First-principles data

r²SCAN-D4//ωB97X-D3(BJ) gives the initial adduct of MoCl5 with Si(OOH)(OSiH3)3 in their gas-phase reaction to form Mo(OOSi(OSiH3)3)Cl4 and HCl (doublet; second reactant: a molecular model of a hydroperoxide; surface modeled: silica) (remark: not checked against measurements) an enthalpy at 298 K relative to the separated reactants of -70.6 kJ/mol.
ωB97M(2)//PBE0-D3(BJ) predicts that the gas-phase reaction AlMe3(thf) → AlMe3 + THF (thf: tetrahydrofuran) (remark: this method missed its lab check) has a bond dissociation enthalpy at 298 K of 94.2 kJ/mol.
transition-state theory on ωB97M(2)//PBE0-D3(BJ) predicts that the gas-phase reaction PH2(OMe) → PH + MeOH (remark: not checked against measurements; the products need a change of spin) has a log10 of the high-pressure rate constant in s⁻¹ (200 °C) of -16.1, a log10 of the high-pressure rate constant in s⁻¹ (300 °C) of -10.9 and a log10 of the high-pressure rate constant in s⁻¹ (400 °C) of -7.2.
DFT-r2SCAN gives cubic SiC (3C, F-43m) doped with 4.5×10²⁰ cm⁻³ Al (0.926% of the Si sites) (periodic impurity array (q = 0), undoped r2SCAN latt. params., site sym. -43m) (remark: not checked against measurements) a mean nearest-neighbor distance of Al of 1.976 Å, a displacement of Al from the lattice site of 0.00 Å and a mean nearest-neighbor distance of the replaced atom in the undoped host of 1.887 Å.
r²SCAN with HSE06 band edges gives Mo replacing Sr (Mo(Sr)) in cubic perovskite TiSrO3 (remark: a charge may not be stable; such peaks were too low in GaN) an emission peak if radiative (hole capture at charge +3) of 1.18 eV.
ωB97M-V//ωB97X-D3(BJ) predicts that the prereaction complex for HfI4(g) + Si(CH3)(OSiH3)3(g) → Hf(CH3)I3(g) + SiI(OSiH3)3(g) (singlet; second reactant: a molecular model of a methyl; surface modeled: a low-k organosilicate) (remark: not checked against measurements) has an enthalpy at 298 K relative to the separated reactants of -39.0 kJ/mol.
B3LYP-D4/C-PCM gives HF-induced splitting of VO(OH)2-OVO(OH)2 (V2O5 model cluster) at its V–O bond with H3O⁺ as co-reactant under aqueous conditions (1 M pre-complexed etchant, +3 explicit H2O, new metal-ligand bond forms first) (remark: this method missed its lab check; the metal has fewer neighbors than in many solids, so may react far more easily than its film; the metal may hold too few waters; ωB97M-V's barriers on metals are below measured ones; forms with a further bridge, which can be much lower, were left out) a Gibbs energy rise at 25 °C (between the two points that set ωB97M-V's barrier) of 38.9 kJ/mol.
rev-vdW-DF2 predicts that the loss of one H atom from adsorbed CHCHCHCCCHO to the Ru(10-11) surface, leaving CHCHCHCCCO* and H* (remark: this method missed its lab check) has an activation barrier from the adsorbed reactant of 1.03 eV.
rev-vdW-DF2 on r²SCAN+rVV10 geometries predicts that Zr (single atom) / free-standing 1L h-BN with one V_N (remark: not checked against measurements; a trap on the path costs more to leave) has a barrier to pass through the sheet from where it lands (from above) of 3.10 eV and a barrier to pass through the sheet from where it lands (from below) of 3.10 eV.
rev-vdW-DF2//r²SCAN+rVV10 predicts that the reaction Ti* + Hacac(g) → Ti(acac)* + H* (on O) at a top Ti atom (originally bonded to 5 O) on pristine rutile TiO2(110) (1.15 nm² slab cell) (remark: not checked against measurements; sensitive to the slab's thickness) has a reaction energy of the ligand's uptake of -1.86 eV.
B2GP-PLYP-D3(BJ)//ωB97X-D3(BJ) gives the gas-phase dissociative electron attachment e⁻ + InMe2(NHtBu) → InMe(NHtBu)⁻ + CH3 (remark: not checked against measurements) a thermochemical threshold energy at 0 K of 1.09 eV.
B3LYP-D4/C-PCM predicts that the fifth transition state in the aqueous cleavage of the Si-N bond of Si(NH2)2(OH)-NHSiH3 (a cluster model of silicon nitride) by water (helped by acetic acid) (3 further explicit waters, etchant at 1 mol/L, associative path; at this point: H transfer) has a Si-N distance (bond to the leaving group) of 1.786 Å and a magnitude of the imaginary frequency of 699 cm-1.